[DFT-r2SCAN] SrCa2Zn9 in C2/m: unit cell dimension a = 9.570 Å, unit-cell edge length b = 5.514 Å, cell length c = 9.149 Å
[DFT-PBEsol] tetragonal CuInTe2 in I-42d, indium-site zirconium (Zr(In)), 1 in 10 (remark: doubtful: the moment doesn't fit the electron count, so bands are partly filled on this k-mesh): cell spin magnetic moment = 0.750 μ_B, largest on-site spin moment = 0.368 μ_B
[vdW-DF-C09] RuB in P63/mmc, (10-10) surface, 7.4 Å film (remark: doubtful: it includes the strain energy of another functional's geometry): surface energy per unit area = 2.79 J m-2
[r2SCAN+rVV10] GeSi6C in Amm2, neutral Si vacancy (next to 1 C), 64-atom cell: average DOS within approximately ±0.4 eV of the Fermi level = 0.126 states/eV per atom
[DFT (LDA)] H8CdC4N6S4 in P-1, neutral S-on-C antisite (2-fold site), 46-atom cell, from the pure elements (remark: doubtful: it includes the strain energy of another functional's geometry): E_form = 0.05 eV
[DFT-r2SCAN] tetragonal K5PdO2I in P4/mmm, neutral iodine-site vacancy (V(I)), 36-atom cell, from the pure elements: E_form = 4.15 eV
[r2SCAN+rVV10] hexagonal CaAg6Ga4 in P-6m2, silver-site lead (Pb(Ag)) (10-fold site), 1 in 18 (remark: doubtful: it includes the strain energy of another functional's geometry): substitutional energy = 0.51 eV
[DFT-PBEsol] orthorhombic K2TlBr3 in Immm, (010) face, 9.8 Å film: electron affinity = 1.82 eV
[HISS] ZrNiGe in Pnma, (001) surface, 3.6 Å film: electron work function = 3.44 eV
[DFT-PBEsol] cubic RuFeAl2 in Fm-3m: lowest zone-center optical phonon frequency (negative if imaginary) = 215.5 cm^-1
[DFT-r2SCAN] Pt3Cu in C2/m: unit cell dimension a = 4.742 Å, unit-cell edge length b = 2.738 Å, cell length c = 9.055 Å
[DFT-r2SCAN] hexagonal ScRuIn in P-62m, (10-10) face, 17.5 Å film: average nearest-neighbor distance ⟨dNN⟩ = 2.719 Å, separation of the film's two opposite outermost atomic planes = 16.34 Å, smallest interatomic separation = 2.649 Å
[DFT (LDA)] hexagonal Ni2SnTe2 in P63/mmc, 2D sheet, 2 layers: cleaving energy = 0.65 J m-2
[vdW-DF] tetragonal CaCoSb2 in P4/nmm, (101) face, 7.8 Å film: average DOS within approximately ±0.2 eV of the Fermi level = 0.977 states/eV per atom, spin polarisation of the electronic states near the Fermi level = -11.67 %, largest on-site spin moment = 1.151 μ_B
[r2SCAN+rVV10] cubic TiNi7 in Fm-3m, neutral nickel-site vacancy (V(Ni)) (next to 10 Ni and 2 Ti), 32-atom cell, Ti-rich (remark: doubtful: it includes the strain energy of another functional's geometry): E_form = 1.63 eV
[BEEF-vdW] tetragonal V5Se4 in I4/m, vanadium-site silver (Ag(V)) (12-fold site), 1 in 15: average DOS within approximately ±0.4 eV of the Fermi level = 0.832 states/eV per atom
[PET-OMAD-S (machine-learned potential)] tetragonal Nb2Cu4AlGa in P4/mmm: volume per atom = 13.6 Å³/atom
[DFT-HSE06] L12 Mn3Sb: average DOS within approximately ±0.2 eV of the Fermi level = 0.830 states/eV per atom, spin polarisation of the electronic states near the Fermi level = -72.86 %, largest on-site spin moment = 4.152 μ_B
[DFT-r2SCAN] rhombohedral Ba2SeTe in R-3m, tellurium-site antimony (Sb(Te)), 1 in 7: cell spin magnetic moment = 1 μ_B
[BEEF-vdW] rhombohedral Au2CuIn2Sn in R3m, neutral antisite copper on the gold sublattice (Cu(Au)) (next to 1 Cu, 4 In and 3 Sn), 24-atom cell: average DOS within approximately ±0.4 eV of the Fermi level = 0.356 states/eV per atom
[DFT-r2SCAN] hexagonal Mo4Cr3 in P6/mmm, neutral molybdenum-site vacancy (V(Mo)) (14-fold site), 28-atom cell, Cr-rich: E_form = 3.04 eV
[DFT-HSE06] orthorhombic SiSn in Fmmm, neutral interstitial lithium atom (Li(i)), 48-atom cell, Si-rich (remark: doubtful: it includes the strain energy of another functional's geometry): E_form = -0.14 eV
[DD-r2SCANH] PtN2 in Pa-3, Ge substituting for N, 1 in 16: computed energy gap between occupied and unoccupied states = 0.000 eV
[DFT-r2SCAN] trigonal FeCo6Pd in P3m1: lowest zone-center optical phonon frequency (negative if imaginary) = -75.07 cm^-1